Formula	Symmetry	Case	Theory	Remark	Result
tetragonal GeO₂	-	Nb at the Ge position, minimum-energy configuration at every charge state	DFT-HSE06	not checked against measurements	(+/0) CTL above the VBM 2.90 eV; pressure coefficient of the energy separation from the VBM up to the (+1/0) level 4 meV/GPa; linear pressure coefficient of E_CBM − ε(+1/0) 48 meV/GPa
OH-terminated amorphous SiO₂ (4.1 OH nm⁻²)	-	band of the O-H stretch of hydrogen-bonded OH bonded to Si (one mode per cell) at the reacting site after the step O-H* + (O)2Hf(C5H5)(NMe2)* → (O)3Hf(C5H5)* + HNMe2 (earlier: HfCp(NMe2)3 binds at O-H and loses NMe2 as HNMe2, then the grafted group loses NMe2 as HNMe2 to another O-H), lateral cell size 1.5 nm²	rev-vdW-DF2	such values missed their lab check in r2SCAN+rVV10; one small patch, and a learned potential made the glass; the product may have lower forms	harmonic frequency ω 3520 cm⁻¹
MoCl₄* on Si-terminated Mo₃Si(110) precovered by CH₃* at 7.4 nm⁻²	-	simulation cell of 1.35 nm² in the surface plane	optB88-vdW//rev-vdW-DF2	the same calculation in rev-vdW-DF2 missed its lab check on clean surfaces; the layer has a lower arrangement that the search missed	adsorbate binding energy (negative = attractive) -0.48 eV
monoclinic HfO2	P21/c	N on O's site next to Ta on Hf's site, on the O site with 4 Hf neighbours at a mean 2.20 Å, net spin 0 μB at charge 0 and 1 μB at charge -1	HISS	such values missed their lab check	Franck–Condon energy E_FC in final charge state 0, from the ground-state geometry of initial charge state -1 0.96 eV; Huang–Rhys factor in charge state 0, starting from the geometry of charge state -1 16; effective harmonic phonon energy of the q = 0 potential energy curve in the 0/-1 configuration coordinate diagram 53 meV; Franck–Condon energy E_FC in final charge state -1, from the ground-state geometry of initial charge state 0 0.92 eV; Huang–Rhys factor in charge state -1, starting from the geometry of charge state 0 16; effective harmonic phonon energy of the q = -1 potential energy curve in the 0/-1 configuration coordinate diagram 50 meV
reaction Ru(C2H5)Cp(CO)2* + O* → Ru(C2H5)(CO)2* + cyclo[CH(O)CHCHCHCH]* on Ru(0001) precovered with 5.0 O per nm²	-	simulation cell of 1.59 nm² in the surface plane	RPBE//rev-vdW-DF2	the barrier may be too high, as the path starts above the reactants' lowest state; only an estimate, as no saddle converged; the clean surface's cell may differ in width; the clean surface's value is doubtful	difference in gas-referenced transition-state energy between the covered and clean surfaces (covered − clean) 1.59 eV
a-GaZnO (Ga:Zn = 2:1)	-	O atom (neighbours Zn at 1.86 Å (which has 3 O), Ga at 1.90 Å (4 O), Ga at 1.90 Å (4 O); 3.92 Å from the defect) at an O vacancy (charge +2; the missing O was bonded to 2 Ga and 1 Zn; nearest metals Ga at 2.0 Å, Ga at 2.3 Å, Zn at 2.5 Å, Ga at 3.1 Å and Ga at 3.4 Å)	DFT-r2SCAN	such values missed their lab check; a learned potential made the glass; includes a lasting rearrangement of the glass	¹⁷O quadrupolar coupling constant C_Q 4.92 MHz; asymmetry parameter of the nuclear quadrupole interaction 0.36
amorphous phase of In-Ga-Zn-O with 2:1:1 cation stoichiometry	-	O atom (bonded to 1 Ga and 2 Zn; 3.71 Å from the defect) at an O vacancy (charge +2; the missing O was bonded to 3 In and 1 Ga; nearest metals In at 2.2 Å, In at 2.3 Å, Ga at 2.4 Å, In at 2.5 Å and In at 3.3 Å)	HSE06 on r²SCAN geometries	such values missed their lab check; a learned potential made the glass	¹⁷O quadrupolar coupling constant C_Q 5.64 MHz
6-atom niobium cluster supported on hydroxylated α-Al₂O₃(0001) bearing 15.3 bridging OH per square nanometre	-	lowest-energy structure found, unreacted with the surface	r²SCAN+rVV10	this method missed its lab check; may include a change of the surface itself; rests on an intact structure that is metastable against reacting with the surface	per-atom dissociation energy of the supported cluster into isolated adatoms 2.74 eV; ΔE for detaching one adatom to infinite separation on the surface 3.63 eV; formation energy per atom relative to the bulk metal 2.56 eV; per-atom atomization energy of the supported cluster, to free atoms and the bare surface 4.20 eV; fragmentation energy into adsorbed clusters of 4 and 2 atoms 4.92 eV; fragmentation energy into adsorbed clusters of 3 and 3 atoms 5.91 eV
slab of Ge(111) whose top-layer atoms are each capped with one H	-	etch step (*Ge)GeF3 + H2O(g) → *GeH + GeF3(OH)(g) (H2O breaking the last Ge-Ge back bond), periodic slab with a lateral area of 1.25 nm²	transition-state theory on rev-vdW-DF2//r²SCAN+rVV10	r2SCAN+rVV10 missed its lab check on barriers	log10(r/s⁻¹) for barrier crossing per vacant site from the gas at 1 Torr and 25 °C -26.5; log10(r/s⁻¹) for barrier crossing per vacant site from the gas at 1 Torr and 250 °C -14.1; log10(r/s⁻¹) for barrier crossing per vacant site from the gas at 1 Torr and 600 °C -7.4; log10 k (k in s⁻¹, reaction from the adsorbed state, 25 °C) -20.7; log10 k (k in s⁻¹, reaction from the adsorbed state, 250 °C) -6.7
monoclinic Ga₂O₃	-	Si–Fe complex (Si(Ga)–Fe(Ga)), charge +1, spin 5/2, on the Ga site with 4 O at a mean 1.84 Å and the Ga site with 6 O at a mean 2.00 Å, about Cs symmetry, nucleus: Si with 4 O at 1.65 Å, part of the defect, 3.29 Å from the atom with the most spin	DD-PBE0 on HSE06 geometries	-	atomic spin population (Voronoi partitioning) 0.004 electrons
a-InGaO (In:Ga = 1:2)	-	O atom (bonded to 3 Ga; 2.47 Å from the defect) at interstitial H (charge +1; as a hydroxyl; nearest metals Ga at 2.4 Å, In at 2.6 Å, Ga at 3.1 Å, Ga at 3.2 Å and In at 3.2 Å)	DFT-r2SCAN	such values missed their lab check; a learned potential made the glass; includes a lasting rearrangement of the glass	¹⁷O quadrupolar coupling constant C_Q 4.91 MHz; asymmetry parameter of the nuclear quadrupole interaction 0.69
diamond cubic Si	Fd-3m	Zn–S complex (Zn(Si)–S(Si)), charge +1, spin 1/2, about Cs symmetry, nucleus: Si with 4 Si at 2.35 to 2.36 Å, 3.81 Å from the atom with the most spin, mean of 2 alike, the lower in isotropic coupling's size of 2 such	r²SCAN on HSE06 geometries	probably depends on the cell's size	atomic spin population (Voronoi partitioning) 0.014 electrons
Ni₂Al₃	P-3m1	bound N–vacancy pair, with the vacancy on the Ni site,, N coordinated by 4 Al, vacancy formation energy included, N referenced to N₂ gas and removed Ni to elemental Ni	RPBE on rescaled r²SCAN geometries	not checked against measurements	energy of solution ΔE_sol (ZPE not included) 1.88 eV; solution energy including r2SCAN zero-point energy 1.89 eV
reaction Ir(cyclo[CCH2CH2CHCHCH2CH2CH])(MeCp)* → Ir(MeCp)* + cyclo[CCH2CH2CHCHCH2CH2CH]* on Ir(111) precovered with 3.7 N per nm²	-	simulation cell of 1.61 nm² in the surface plane	rev-vdW-DF2	this method missed its lab check on clean surfaces' barriers; an adsorbate's ring lies on the surface, and has nearly left its metal; DFT didn't follow the whole path	energy barrier for the surface reaction from the adsorbed initial state 1.90 eV
TaN	P-62m	bound I–vacancy pair, with the vacancy on the N site,, I coordination: 5 Ta + 6 N, vacancy E_f included, I ref.: HI with H₂ evolved, N ref.: pure element	DFT-r2SCAN	not checked against measurements; the small cell strains the trapped impurity, raising its energy	energy of solution ΔE_sol (ZPE not included) 13.07 eV; zero-point-corrected energy of solution ΔE_sol 13.11 eV
Zr(NEtMe)4 adsorbed on a free monolayer of WS2	-	non-dissociative adsorption, θ = 0.72 nm⁻²	HSE06-D3//r²SCAN+rVV10	not checked against measurements	electronic adsorption energy ΔE_ads, exothermic negative -1.29 eV
hexagonal GaN	-	Zn–Cd complex (Zn(Ga)–Cd(Ga)), charge -1, spin 1/2, about C1 symmetry, nucleus: Ga with 4 N at 1.92 to 1.96 Å, 3.54 Å from the atom with the most spin	r²SCAN on HSE06 geometries	the isotropic part lacks core polarization; in a test radical the isotropic part was over 25% off the all-electron value	isotropic hyperfine parameter a(⁶⁹Ga) -26.8 MHz; anisotropic part (A∥ − a_iso)/2 of the ⁶⁹Ga hyperfine interaction 0.56 MHz
YAG (Y3Al5O12)	Ia-3d	Cd on Y's site	DFT-r2SCAN	-	no. of unpaired e⁻ (charge 0) 1; no. of unpaired e⁻ (charge -1) 0.0
reaction H2* → 2 H* on Si-terminated MnP-type RhSi(011) (axes b < a < c) precovered with 15.2 H per nm²	-	simulation cell of 1.58 nm² in the surface plane	RPBE//rev-vdW-DF2	not checked against measurements	energy of reaction with all species adsorbed separately 0.29 eV
coherently strained Si₀.₇₅Ge₀.₂₅ on (001) silicon	-	Si atom (bonded to 3 Si at 2.35 to 2.50 Å; 2.0 Å from the defect's centre; 7.6 Å into the Si0.75Ge0.25 from the other interface) at a Si vacancy (charge -1; spin moment 1 μB; 7.6 Å into the Si0.75Ge0.25 from the interface) in a stack	PBEsol ΔSCF on HSE06 geometries	atoms' shifts narrowly missed their lab check; one small model of the interface; the mean of any spin-split line; includes a move of the unpaired electrons, which photoemission may not show; the frozen core made Si's shifts 12% too large in test molecules	shift in the silicon 2p core-electron binding energy from its mean inside the pristine Si₀.₇₅Ge₀.₂₅ -0.31 eV
amorphous phase of In-Ga-Zn-O with 10:1:1 cation stoichiometry	-	O atom (bonded to 3 In and 1 Zn; 2.66 Å from the defect) at interstitial H (charge -1; as a hydroxyl; nearest metals In at 2.4 Å, In at 2.7 Å, In at 2.8 Å, Ga at 2.9 Å and In at 3.4 Å)	HSE06 on r²SCAN geometries	such values missed their lab check; a learned potential made the glass; the structure isn't a minimum in HSE06; it may ionize in a larger cell; metals trap two of the electrons, and in HSE06 such forms are almost never as stable as charge +1; includes a lasting rearrangement of the glass	¹⁷O quadrupolar coupling constant C_Q -2.42 MHz
CH₃(ads) on NbSi₂(10-12) with Si termination and a precoverage of 9.8 Si/nm²	-	simulation cell of 1.53 nm² in the surface plane	r²SCAN+rVV10//rev-vdW-DF2	the same calculation in rev-vdW-DF2 missed its lab check on clean surfaces	adsorbate binding energy (negative = attractive) -2.81 eV; shift in adsorption energy vs. the clean surface (positive if weaker) -0.29 eV
Re substituting for Mo at the Σ5 (310)[001] symmetric tilt grain boundary in bcc Mo	-	1 Re atom per 0.31 nm² of GB, loaded normal to the GB at 0 K, lateral dimensions fixed, 52-site bicrystal, minimum width 5.2 Å, GB spacing 13 Å, strain relative to the clean bicrystal length, tension positive	DFT-r2SCAN	not fully relaxed	normal traction at 18% strain 16.5 GPa
gas-phase dissociative ionization e⁻ + Pd(MeCp)(allyl) → Pd(allyl)⁺ + MeCp + 2 e⁻	-	-	B2GP-PLYP-D3(BJ)//ωB97X-D3(BJ)	not checked against measurements	0 K thermochemical threshold energy 9.65 eV